Calculated properties

[r²SCAN] amorphous gallium-zinc oxide (5:1 Ga:Zn), Ga atom (bonded to 5 O; 3.78 Å from the defect) at an O vacancy (charge 0; the missing O was bonded to 2 Ga and 1 Zn; nearest metals Ga at 1.6 Å, Ga at 1.7 Å, Zn at 2.6 Å, Ga at 3.0 Å and Ga at 3.3 Å) (remark: such values missed their lab check; a learned potential made the glass): ⁷¹Ga quadrupole coupling C_Q (eQV_zz/h) = 19.0 MHz, electric field gradient asymmetry parameter = 0.82
[HSE06 on r2SCAN geometries] amorphous gallium-zinc oxide (1:1 Ga:Zn), Ga atom (neighbours O at 1.81, 1.82, 1.83 and 1.88 Å; nearest metal Zn at 3.12 Å; 2.46 Å from the defect) at interstitial H (charge +1; as a hydroxyl; nearest metals Zn at 2.5 Å, Ga at 2.5 Å, Ga at 2.5 Å, Ga at 2.6 Å and Zn at 2.8 Å) (remark: such values missed their lab check; a learned potential made the glass; includes a lasting rearrangement of the glass): ⁷¹Ga quadrupole coupling C_Q (eQV_zz/h) = -8.6 MHz, electric field gradient asymmetry parameter = 0.59